First-principles data

bismuth sulfide (Bi2S3) in R-3m, No. 166 (+2% [11-20] uniaxial strain) was studied in PBE+D3(BJ), where its energy relative to the unstrained cell equals 2.095 meV/atom and its uniaxial stress, positive in tension equals 1.377 GPa.
Within PBE, Sn7Si5 in P3m1, No. 156 (-3% isotropic strain within the (0001) plane) (remark: doubtful) is found to have an energy relative to the unstrained cell of 16.75 meV/atom.
Within PBE+D3(BJ), chromium trioxide (CrO3) in Ama2, No. 40 (+1% [100] uniaxial strain) is found to have an energy relative to the unstrained cell of 0.340 meV/atom and a uniaxial stress, positive in tension of 0.907 GPa.
Within PET-MAD-S 1.6 (machine-learned potential), Hf3CN2 in C2/m (-1% biaxial strain in the (001) plane) is found to have an energy relative to the unstrained cell of 4.061 meV/atom and a mean in-plane stress, positive in tension of -5.554 GPa.
Cu3TeS3Cl in R3m (-0.8% biaxial strain in the (10-10) plane) was studied in PBE, where its energy relative to the unstrained cell equals 0.890 meV/atom and its mean in-plane stress, positive in tension equals -0.754 GPa.
In4AlP5 in R3m (-2% uniaxial strain along [0001]) was studied in PET-OMat-S+D3(BJ) (machine-learned potential), where its energy relative to the unstrained cell equals 3.527 meV/atom and its uniaxial stress, positive in tension equals -2.267 GPa.
ordered PbZr0.5Ti0.5O3 in R3m, No. 160 (+1% isotropic strain within the (0001) plane) was studied in MACE-MPA-0+D3(BJ) (machine-learned potential), where its energy relative to the unstrained cell equals 2.328 meV/atom and its mean in-plane stress, positive in tension equals 2.696 GPa.
Within PET-OMat-S (machine-learned potential), ordered TaW1.5Mo0.5N3 in P3m1, No. 156 (+1% isotropic strain within the (11-20) plane) is found to have an energy relative to the unstrained cell of 2.292 meV/atom and a mean in-plane stress, positive in tension of 3.249 GPa.
Within CHGNet 0.3.0 (machine-learned potential), an atomically thin sheet of zirconium nitride chloride (ZrNCl) (-2.4% in-plane biaxial strain) is found to have an energy relative to the unstrained cell of 8.003 meV/atom and a mean in-plane stress, positive in tension of -2.212 N/m.
Within SevenNet-l3i5 (machine-learned potential), Ge3Sb2S3Te3 in Cm, No. 8 (-0.75% isotropic strain within the (100) plane) is found to have an energy relative to the unstrained cell of 0.534 meV/atom and a mean in-plane stress, positive in tension of -0.398 GPa.
Sn2AsBr in Amm2 (+3% uniaxial strain along [100], other dimensions held) was studied in LDA, where its energy relative to the unstrained cell equals 4.494 meV/atom and its uniaxial stress, positive in tension equals 1.948 GPa.
Sc3AlGaN5 in Imm2 (+2.25% biaxial strain in the (010) plane, other dimensions held) was studied in PBE, where its energy relative to the unstrained cell equals 15.65 meV/atom and its mean in-plane stress, positive in tension equals 9.872 GPa.
Within SevenNet-l3i5+D3(BJ) (machine-learned potential), Ba2SrTi3O9 in Pmm2, No. 25 (-3.6% axial strain along [001] at fixed cross-section) (remark: doubtful) is found to have an energy relative to the unstrained cell of 8.720 meV/atom and a uniaxial stress, positive in tension of -7.235 GPa.
Within PBEsol, wolframite-type zinc tungstate (+0.75% [100] uniaxial strain) is found to have an energy relative to the unstrained cell of 0.244 meV/atom and a uniaxial stress, positive in tension of 1.146 GPa.
Pb2AlNbO6 in P4/mmm, No. 123 (-1% isotropic strain within the (100) plane) was studied in PET-OMAD-S (machine-learned potential), where its energy relative to the unstrained cell equals 2.680 meV/atom and its mean in-plane stress, positive in tension equals -3.593 GPa.
Within MACE-MPA-0 (machine-learned potential), CdZnSnO4 in Imma, No. 74 (-3% [100] uniaxial strain) is found to have an energy relative to the unstrained cell of 4.048 meV/atom and a uniaxial stress, positive in tension of -3.246 GPa.
Within LDA, Pb4S3Se in R-3m (-2.4% uniaxial strain along [0001]) is found to have an energy relative to the unstrained cell of 2.403 meV/atom and a uniaxial stress, positive in tension of -1.299 GPa.
Within PET-OMAD-S (machine-learned potential), rubidium tellurite (Rb2TeO3) in C2/m, No. 12 (+1% isotropic strain within the (010) plane) is found to have an energy relative to the unstrained cell of 0.605 meV/atom and a mean in-plane stress, positive in tension of 0.343 GPa.
Within CHGNet 0.3.0+D3(BJ) (machine-learned potential), Hf3ZrS8 in C2/m (+1% uniaxial strain along [001]) is found to have an energy relative to the unstrained cell of 0.285 meV/atom and a uniaxial stress, positive in tension of 0.369 GPa.
Cu2NiPbS4 in I-4, No. 82 (+1.6% axial strain along [001] at fixed cross-section) was studied in SevenNet-0 (machine-learned potential), where its energy relative to the unstrained cell equals 0.997 meV/atom and its uniaxial stress, positive in tension equals 0.990 GPa.
CoF2 in P42/mnm (-3% biaxial strain in the (001) plane) was studied in PET-OMat-S (machine-learned potential), where its energy relative to the unstrained cell equals 9.690 meV/atom and its mean in-plane stress, positive in tension equals -4.419 GPa.
Within PBEsol, Sn2GeSi5 in R3m (+2% biaxial strain in the (100) plane, other dimensions held) is found to have an energy relative to the unstrained cell of 9.914 meV/atom and a mean in-plane stress, positive in tension of 3.228 GPa.
Within PBE+D3(BJ), Hg2SSe in P3m1 (-1.2% biaxial strain in the (0001) plane) is found to have an energy relative to the unstrained cell of 2.101 meV/atom and a mean in-plane stress, positive in tension of -0.969 GPa.
Within LDA, ordered In0.5Ga0.5P0.5As0.5 in P-4m2, No. 115 (+1.5% isotropic strain within the (001) plane) is found to have an energy relative to the unstrained cell of 3.379 meV/atom and a mean in-plane stress, positive in tension of 1.511 GPa.